At the ωB97M-V//ωB97X-D3(BJ) level, the gas-phase dissociative ionization e⁻ + SiHMe(OEt)2 → SiHMe(OEt)⁺ + OEt + 2 e⁻ (remark: not checked against measurements; a structure keeps a stray imaginary mode) shows a reaction threshold energy from thermochemistry at 0 K of 11.32 eV.
According to PBE0-D3(BJ)//ωB97X-D3(BJ), the gas-phase dissociative ionization e⁻ + Mo(NMe2)2 → Mo(NMe2) + NMe2⁺ + 2 e⁻ (remark: not checked against measurements; a ground state's spin is unsure; the ion is taken intact, though it has a lower isomer) has a reaction threshold energy from thermochemistry at 0 K of 11.77 eV.
According to ωB97M-V//ωB97X-D3(BJ), the gas-phase dissociative ionization e⁻ + VOCl2 → VOCl + Cl⁺ + 2 e⁻ (remark: not checked against measurements) has a reaction threshold energy from thermochemistry at 0 K of 16.88 eV.
At the r²SCAN-D4//ωB97X-D3(BJ) level, the gas-phase dissociative electron attachment e⁻ + MoCl4(OEt) → MoCl4⁻ + OEt (remark: not checked against measurements; a structure keeps a stray imaginary mode) shows a reaction threshold energy from thermochemistry at 0 K of -0.19 eV.
At the r²SCAN-D4//ωB97X-D3(BJ) level, the gas-phase dissociative ionization e⁻ + AlCl3(py) → AlCl3⁺ + pyridine + 2 e⁻ (py: pyridine) (remark: not checked against measurements) shows a reaction threshold energy from thermochemistry at 0 K of 12.89 eV.
At the r²SCAN-D4//ωB97X-D3(BJ) level, the gas-phase dipolar dissociation e⁻ + ReF → Re⁺ + F⁻ + e⁻ (remark: not checked against measurements; includes a large, rough spin-orbit shift; a ground state's spin is unsure) shows a reaction threshold energy from thermochemistry at 0 K of 8.80 eV.
According to CCSD(T)//ωB97X-D3(BJ), the gas-phase DEA reaction RuO2H + e⁻ → RuO2 + H⁻ (remark: not checked against measurements; some of this molecule's thresholds have a large triples correction) has a reaction threshold energy from thermochemistry at 0 K of 1.94 eV.
According to PBE0-D3(BJ)//ωB97X-D3(BJ), the gas-phase DEA reaction MoSF3 + e⁻ → MoF3 + S⁻ (remark: not checked against measurements) has a reaction threshold energy from thermochemistry at 0 K of 1.72 eV.